[PBEsol] Lu-Nb co-doped m-HfO₂ (P21/c), 6.25 cat% Lu and 6.25 cat% Nb, σ = 0, single SQS configuration, Hf₂₈Lu₂Nb₂O₆₄ (remark: not checked against measurements): calculated bandgap energy (counting any defect levels) = 3.03 eV